DFT results

rev-vdW-DF2 predicts that Ti(CH₃)(NH₂)Cl₃ on the mixed nitrogen/titanium-terminated TiN (100) surface has an intra-adsorbate Ti–N bond length of 2.08 angstrom.